First-principles data

formula & symmetry & system & theory & result \\
\hline
ZnIrLi2 & F-43m & - & DFT (LDA) & cell volume per atom 12 A^3/atom \\
OsCa2H6 & P-3m1 & - & DFT-r2SCAN & E_form -0.6 eV per atom \\
CdCN2 & R-3m & - & DFT-HSE06 & magnetic moment per atom 0.0 μB/atom \\
NbLiNa2O4 & P2/c & - & DFT-r2SCAN & static dielectric constant κ 15 \\
Li2HF & R-3m & - & DFT-r2SCAN & shear modulus μ 49 GPa; modulus of elasticity in tension 112 GPa \\
NdAgTe2 & P212121 & temperature: 300 & Boltzmann equation in PET-OMat, on a structure that the potential relaxed and DFT didn't & Tr(κ_L)/3 at room temperature (BTE, ML interatomic potential) 0.62 W m⁻¹ K⁻¹; κ_ph at room temperature along the most thermally conductive direction, from the BTE using a machine learning potential (MLP) 0.67 W m⁻¹ K⁻¹; LTC in the most thermally resistive direction at room temperature from the phonon Boltzmann equation with MLIP force constants 0.58 W m⁻¹ K⁻¹; MLIP-based Boltzmann-transport lattice thermal conductivity anisotropy (highest/lowest direction) at room temperature 1.15; isotopically pure mean κ_L at room temperature (MLIP, BTE) 0.62 W m⁻¹ K⁻¹; avg. phonon linewidth/frequency (300 K, BTE, ML potential) 6.4 % \\
BeN3Cl & P2/c & - & r2SCAN+rVV10 & cell volume per atom 14 A^3/atom \\
In2AgS3Cl & Imm2 & - & DFT-r2SCAN & magnetic moment per atom 0.0 μB/atom \\
Hf2PtSe4S2 & P3m1 & - & r2SCAN+D4 & cell volume per atom 24 A^3/atom \\
Mg2RhPdSb2 & P-4m2 & - & r2SCAN, from the optical spectrum & Drude plasma energy ħω_p 5.55 eV \\
CaBr2 (calcium dibromide) & Pbcn & temperature: 300 & Boltzmann equation in PET-MAD, on a structure that the potential relaxed and DFT didn't & Tr(κ_L)/3 at room temperature (BTE, ML interatomic potential) 1.18 W m⁻¹ K⁻¹; κ_ph at room temperature along the most thermally conductive direction, from the BTE using a machine learning potential (MLP) 1.30 W m⁻¹ K⁻¹; LTC in the most thermally resistive direction at room temperature from the phonon Boltzmann equation with MLIP force constants 1.03 W m⁻¹ K⁻¹; MLIP-based Boltzmann-transport lattice thermal conductivity anisotropy (highest/lowest direction) at room temperature 1.26; isotopically pure mean κ_L at room temperature (MLIP, BTE) 1.18 W m⁻¹ K⁻¹; avg. phonon linewidth/frequency (300 K, BTE, ML potential) 3.3 % \\
PbCsSb & Imm2 & temperature: 600, doping: 20 & DFT-r2SCAN & two-signed thermoelectric power at T = 600 K 692 μV K⁻¹; p-type power factor along the optimal axis relative to the polycrystalline average 2.98 \\
Cs2GeBrCl3 & Cm & - & DFT-HSE06 & calculated energy gap 2.9 eV \\
SbCl3 (butter of antimony) & Pnma & - & r2SCAN+D3 & electron band mass 1.27 m_e \\
Ni2YNaP2 & P63/mmc & - & DFT-r2SCAN & volumetric mass density 4.64 g/cc; ΔE vs. competing phases 89 meV atom⁻¹; crystal binding energy relative to isolated atoms 4.43 eV per atom; DOS at the Fermi level 0.53 per eV per atom \\
GaSr2N2I & R-3m & - & r2SCAN+rVV10, averaged at 300 K & mean hole effective mass m_h* 5.46 m_e \\